Calculated properties

Calculations on a neutral Mg-on-Y antisite defect in SrMg₉Y₂ (space group R3̄m) (supercell size: 48 atoms, reference: pure elements) with DFT (r2SCAN) yield an energy of formation of 0.48 eV.

With DFT (PBEsol), we obtain for MgY₅Sc₄ (space group P4/mmm) a density of states within about 0.2 eV of the Fermi energy of 1.631 states/eV per atom, a G_H of 21.00 GPa, an E_Hill of 54.60 GPa, an elastic stiffness constant C11 of 79.45 GPa, an elastic stiffness constant C12 of 17.47 GPa and an elastic stiffness constant C13 of 40.98 GPa.

Calculations on Br substituting for Se (site 1 of 3) in La8As3Se5 (space group R-3m) (1 in 10) with DFT (r2SCAN) yield a density of states within about 0.4 eV of the Fermi energy of 0.491 states/eV per atom.

Calculations on the (0 1 0) facet of Sc₂Mn₂Ga₂C (space group C2/m) (slab thickness = 4.9 Å) with DFT (r2SCAN) yield a density of states within about 0.2 eV of the Fermi energy of 0.559 states/eV per atom, a spin polarisation near the Fermi level of 3.39 % and a largest single-site spin moment (m_max) of 3.333 μ_B.